Computed values

Task: estimate the HISS result for S(N) in beta-silicon nitride in #176 (N site with 3 Si ligands, mean bond length 1.73 Å, net spin moment 0 μB when the charge is +1 and 1 μB when it is 0) (remark: one charge is never the lowest (negative U); one vibration describes it poorly; such barriers missed their lab check, and real ones can be far lower).
Answer: classical hole capture barrier at charge 0 from the configuration coordinate diagram 0.98 eV